Computed values

gallium nitride, pair made of a nitrogen vacancy and phosphorus on the nitrogen site, charge 0, spin 1/2, about Cs symmetry, nucleus: Ga with 3 N at 1.94 to 1.99 Å, with the most spin, mean of 2 alike by DD-PBE0 on HSE06 geometries => ⁶⁹Ga quadrupole coupling constant 27.3 MHz, atomic spin population (Voronoi partitioning) 0.164 electrons
OH-bearing a-Al2O3 + 5.4 HCl(ads)/nm² in a rearranged geometry, removal of one surface atom as H2O(g), periodic surface cell, 1.11 nm² in area by RPBE//r²SCAN+rVV10 (remark: not checked against measurements; a rebuilt layer, which a real surface needn't reach; an upper bound; one patch of a glass that a learned potential made) => ΔE_removal at the most favorable site found, with any ligands drawn from the surface 0.50 eV
anatase TiO2 with 1 Mg for Ti and 2 interstitial H in 8 formula units, lowest arrangement found, stress-free, space group P1, the ideal anatase cell's axes a ≤ b by PBEsol on r²SCAN+rVV10 geometries (remark: not checked against measurements) => a-axis Born effective charge averaged over the Ti atoms 6.30 e, average Born effective charge of Ti along the b axis 6.29 e, mean Born effective charge Z*_cc of Ti 5.12 e, a-axis Born effective charge averaged over the Mg atoms 2.21 e, average Born effective charge of Mg along the b axis 2.19 e, mean Born effective charge Z*_cc of Mg 2.53 e
gaseous BMe2(OiPr), name: isopropoxydimethylborane by ωB97X-D3(BJ) => shortest B–C bond length (central atom to ligand) 1.578 Å, longest B–C distance from the central atom to a ligand 1.588 Å, B-O internuclear distance 1.363 Å, C–B–C angle 121 degrees, smallest C–B–O bond angle 116 degrees, max. bond angle C-B-O 122 degrees
indium arsenide (space group F-43m), antiphase boundary with (110) as its boundary plane, after lateral sliding from ideal registry, at −3% strain along the plane normal, accounting for work done against the constant load by DFT (r2SCAN) (remark: not checked against measurements) => planar fault energy 453 mJ/m²
monoclinic zirconium dioxide (space group P21/c), mercury on the zirconium site, net spin moment: 1 μB for charge -3, 0 μB for charge -4 by DD-r²SCAN (remark: one charge is never the lowest (negative U); it has rearranged away from the named sites; such barriers missed their lab check, and real ones can be far lower) => ΔE_b for electron capture, q = -3 (classical, from potential energy curves along the configuration coordinate) 0.02 eV, Marcus activation energy for electron capture by the defect in charge state -3 0.03 eV
Si(100)(2×1)-H, one H atop each dimer atom, etch step (*Si)2(*SiH)SiH + Br2(g) → (*Si)2(*SiH)SiBr + HBr(g) (Br2 replacing H), periodic surface cell, 1.18 nm² in area by r²SCAN+rVV10 (remark: other bonds change too) => product-state length of the new Si-Br bond 2.25 Å
(-111)-oriented monoclinic HfO2 after surface hydroxylation (2.3 × 10¹⁴ terminal and 2.3 × 10¹⁴ bridging OH groups/cm²), C atom (in C9H17HfN2; bonded to 3 H and N; one of 4 alike) of the adsorbed product of the step O-H* + HfCp(NMe2)3 → O-Hf(C5H5)(NMe2)2* + HNMe2, at a coverage of 0.76/nm² by PBEsol ΔSCF on r²SCAN+rVV10 geometries (remark: not checked against measurements; the product may have lower forms) => C 1s BE shift with respect to C attached to 3 H and one N in the free CpHf(NMe2)3 molecule -0.56 eV
an O vacancy in amorphous InGaZnO4 (cooled at 270 K/ps), 168-atom sample no. 8 by HSE06 (relaxed in HSE06) (remark: a learned potential made the glass; not checked against measurements; the RPA puts such levels lower in energy; corrected for the glass's own relaxation) => thermodynamic (+2/0) level measured downwards from the conduction band minimum, with the site optimized separately for each charge state -0.01 eV
antipolar Pbca-Hf0.5Zr0.5O2 with 6.25% of the host cations replaced by silicon, lattice-matched to the polar phase's (001) plane under +3% biaxial strain, own minimum-energy orientation, cation disorder from a single Hf15Zr15Si2O64 SQS by HSE06 on r²SCAN+rVV10 geometries (remark: not checked against measurements) => calculated band gap E_g (counting any defect levels) 5.23 eV
O(2×1)/Mo(110) with threefold-hollow adsorption at θ_O = 0.5, O atom (in C6H15O3Si; bonded to C and Si; one of 2 alike) of reacted Si(OEt)4 (split into C6H15O3Si (on Mo and O) and C2H5O (on Mo)), at a coverage of 0.89/nm² by PBEsol ΔSCF on r²SCAN+rVV10 geometries (remark: its lab check passed, but had no case like this; other products may be lower; the hole is probably overscreened in this small cell) => O 1s core-level binding energy relative to E_F (calibrated against one experimental peak) 532.62 eV
amorphous Si3N4, surface groups: 4.3 NH2/nm² + 4.3 NH/nm², bis(ethylcyclopentadienyl)ruthenium adsorbed on a full inhibitor layer of butyltrihydroxysilane (bound by Si(nBu)(OH)3 + NH2* → SiC4H11O3* + NH3; 3.4 per nm²), less one molecule per cell,, 1.16 nm² of surface per supercell by r²SCAN+rVV10 (remark: one patch of a glass that a learned potential made; the reference layer relaxed to a lower form; the slab has a lower form) => minimum interatomic distance between C of the adsorbed molecule and H of the inhibitor layer 2.10 Å, height of the precursor Ru atom above the topmost heavy atom of the undisturbed layer -2.0 Å, Q_Bader(adsorbate) 0.02 e
BCl3 adsorbed on bare Co(0001), coverage 1.19 per nm², intact by rev-vdW-DF2 (remark: at best metastable, as a reacted form is lower in r2SCAN+rVV10) => length of the shortest adsorbate-to-surface Cl-Co bond 2.38 Å
MoSi2 film grown by thermal ALD from sequential Mo(CO)6 and SiH3N(CH3)2 exposures, in that order, on Si-terminated tetragonal-phase MoSi2(112), doses: 10 Pa for 2 s then 100 Pa for 10 s, with 5 s purges by a mean-field microkinetic model on rev-vdW-DF2 (worse than guessing on published processes) (remark: this model missed its lab check; the model has no sink for the precursor's carbon, so any that stays limits growth; saturation is unsure, as dense layers rebuild the surface; no growth of MoSi2, with solid SiC favoured; that may be false, as this functional puts deposition too far uphill) => net number of Mo atoms deposited per unit area per cycle at 400 °C 0.00 atoms/nm², net number of Si atoms deposited per unit area per cycle at 400 °C 0.00 atoms/nm²
gaseous BiPh, name: phenylbismuth by PBE0-D3(BJ)//ωB97X-D3(BJ) (remark: the singlet is spin-contaminated, so the true gap is probably about twice this) => E_el(S = 0) − E_el(S = 1) 0.31 eV
aqueous conversion of [TaO(OH)3(H2O)2] (distorted octahedral, singlet) to [Ta(OH)5(H2O)] (octahedral, singlet), H₂O(l) used to balance the equation by LC-ωPBE-D3(BJ)/SMD//B3LYP-D4 with no outer waters (remark: not checked against measurements) => standard free energy change ΔG° at 25 °C -8.1 kJ/mol
clean W(110) surface, C atom (bonded to 2 O, and to 2 W of the surface) of intact adsorbed CO2, at a coverage of 0.88/nm² by r²SCAN+rVV10 (remark: at best metastable, as a reacted form is lower) => shortest C–O bond length 1.30 Å, longest C–O bond 1.39 Å, distance from C to the nearest surface W atom 2.10 Å, longest C–W bond length to the surface 2.35 Å, height relative to the topmost heavy atom of the surface before adsorption 1.5 Å
amorphous In-Ga-Zn-O (In:Ga:Zn = 1:1:2), Zn atom (bonded to 4 O; 3.77 Å from the defect) at an O vacancy holding two H (charge +2; as one H on metal and a hydroxyl; the missing O was bonded to 2 In and 2 Zn; nearest metals In at 2.0 Å, Zn at 2.5 Å, In at 2.8 Å, Zn at 3.1 Å and Zn at 3.5 Å) by DFT (r2SCAN) (remark: not checked against measurements; a learned potential made the glass; without the cell's charged background, about 0.2 eV higher per unit of positive charge; with the core hole its sign may differ) => initial-state contribution to the Zn 1s binding energy shift from the average over Zn atoms in the defect-free film 0.23 eV, change in the atom's initial-state Zn 1s binding energy on introducing the defect 0.36 eV
the reaction Rh(Me-amd)* → Rh* + Me-amd* on Rh(111), Me-amd: N,N'-dimethylacetamidinate by rev-vdW-DF2 (remark: this method puts whole depositions too far uphill) => reaction energy with each species adsorbed separately 0.04 eV
H2PO4⁻-mediated Si–N bond breaking in the SiF3-NHSiH3 cluster model of silicon nitride in water, associative attack at 1 molar etchant, with 3 more water molecules included explicitly by ωB97M-V/SMD//B3LYP-D4 (remark: this method missed its lab check) => electronic energy of the reactant complex relative to the isolated reactants -36.1 kJ/mol, electronic energy of TS1 (Si–O bond formation) relative to the isolated reactants -32.6 kJ/mol, relative electronic energy of the first intermediate (adduct, separated reactants = 0) -82.7 kJ/mol, TS2 electronic energy (2 × H transfer, vs. free reactants) -38.7 kJ/mol, electronic energy of the second intermediate (adduct) relative to the isolated reactants -80.8 kJ/mol, electronic energy of the third transition state relative to the separated reactants (Si-O forms and H transfer) -60.0 kJ/mol
Si–C bond scission by water in the low-k SiOCH cluster model Si(OSiH3)(OH)2–CH3 under aqueous conditions, 3 further explicit waters, in pure water, a second alternative to the lowest path found, dissociative path by r²SCAN-D4/SMD//B3LYP-D4 (remark: this method missed its lab check; rough, as a constrained structure stands in for a saddle) => Gibbs free energy barrier at 25 °C (largest rise from the reactants or any preceding minimum) 186.3 kJ/mol
rhodium silicide (space group P213), isolated 1.08 nm thick (111) slab, 16-atomic-layer film with inequivalent surfaces, Rh termination on top, cleaved 0.81 Å above the next Si plane, at 300 K, current parallel to [10-1], atomic-sphere projection by DFT (r2SCAN) => relative contribution of atomic layer 7 from the top (rhodium) to the ballistic conductance 16.6 %, relative contribution of atomic layer 8 from the top (silicon) to the ballistic conductance 0.5 %, relative contribution of atomic layer 9 from the top (rhodium) to the ballistic conductance 3.0 %, relative contribution of atomic layer 10 from the top (silicon) to the ballistic conductance 2.0 %, relative contribution of atomic layer 11 from the top (rhodium) to the ballistic conductance 13.4 %, relative contribution of atomic layer 12 from the top (silicon) to the ballistic conductance 0.7 %
gaseous WClBr, name: bromochlorotungsten by binary-encounter-Bethe (BEB) theory on Hartree-Fock orbitals with an ωB97M-V threshold (remark: not checked against measurements; Hartree-Fock's electronic state may differ from DFT's; a ground state's spin is unsure) => total electron impact ionisation cross-section at 70 eV 12.1 Å², total electron impact ionisation cross-section at 100 eV 11.5 Å², total electron impact ionisation cross-section at 200 eV 8.82 Å², total electron impact ionisation cross-section at 500 eV 5.06 Å², total electron impact ionisation cross-section at 1000 eV 3.03 Å²
one Ru atom filling a single Al vacancy 4.1 Å beneath the Al/Co-terminated (110) facet of CoAl by rev-vdW-DF2 (remark: this method missed its lab check on pure metals; magnetic, but relaxed without spin) => Ru-for-Al substitution energy vs. solid ruthenium and aluminum 2.63 eV
amorphous WO3, OH coverage 4.1 nm⁻² (native WOx model), reaction [C4H9S]* + MoCl5 → Cl* + [C4H9S]MoCl4 at a full inhibitor layer of butanethiol (bound by BuSH + OH* → C4H9S* + H2O; 4.1 per nm²), 1.46 nm² of surface per supercell by r²SCAN+rVV10 (remark: not checked against measurements; a lower path may exist; an unconfirmed saddle; one patch of a glass that a learned potential made) => ΔE‡ relative to the separated reactants 0.30 eV, activation energy E_a referenced to the adsorbed state 0.97 eV
alpha-Ga2O3 (space group R-3c), Pt on Ga's site, in the growth that favours it most, with chemical potentials relative to the elements of 0 eV for Pt and -3.53 eV for Ga by r²SCAN with HSE06 band edges (remark: not checked against measurements) => formation energy in the +2 charge state with the Fermi level at the valence band maximum -2.68 eV, formation energy in the +1 charge state with the Fermi level at the valence band maximum -1.92 eV, formation energy in the -1 charge state with the Fermi level at the valence band maximum 6.72 eV, formation energy for E_F in the middle of the band gap 0.40 eV
gas-phase dissociation nHexNH2⁺ → CH3CH2CH2CH2CH2CHNH2⁺ + H, parent molecule: hexylamine by ωB97M-V//ωB97X-D3(BJ) (remark: not checked against measurements) => energy change on dissociation at 0 K 0.77 eV
niobium (space group Im-3m), Mn_Nb at the 1/2⟨111⟩ edge dislocation, slip vector 1/2⟨111⟩ on (110), line sense along ⟨112⟩, one defect per 8.0 Å of dislocation length by DFT-PBEsol => shortest interatomic distance to Mn in the bulk crystal 2.73 Å, Löwdin charge of Mn in the bulk 0.33 e
Be + Na system (two neutral atoms in free space), lowest electronic state found, relative to the separated-atom limit by scalar-relativistic PBE0 (remark: not checked against measurements) => interaction energy at a separation of 2 Å 0.935 eV, interaction energy at a separation of 2.2 Å 0.258 eV, interaction energy at a separation of 2.4 Å -0.115 eV, interaction energy at a separation of 2.6 Å -0.296 eV
aluminum antimonide (space group F-43m), (111) CTB, rotation twin, electron density of 2×10²⁰ /cm³ in the conduction band by DFT (r2SCAN) => normal displacement across the fault (positive for expansion) 0.011 Å
amorphous In-Ga-Zn-O (In:Ga:Zn = 5:1:3), O atom (neighbours Ga at 1.86 Å (which has 4 O), Zn at 1.93 Å (4 O), In at 2.03 Å (6 O); 3.53 Å from the defect) at interstitial H (charge -1; as H on metal; nearest metals Zn at 1.7 Å, Ga at 1.7 Å, Zn at 2.8 Å, Zn at 2.9 Å and Ga at 3.1 Å) by LAK on r²SCAN geometries (remark: such values missed their lab check; a learned potential made the glass; usually not the lowest form at this charge; includes a lasting rearrangement of the glass) => ¹⁷O QCC (C_Q) 4.80 MHz, quadrupolar asymmetry 0.43
NiSi(111), Ni/Si-terminated: cyclo[CH(SiCl2)CHCHCHCH]* → cyclo[CH(SiCl)CHCHCHCH]* + Cl* by RPBE//rev-vdW-DF2 (remark: not checked against measurements) => reaction energy with each species adsorbed separately -0.38 eV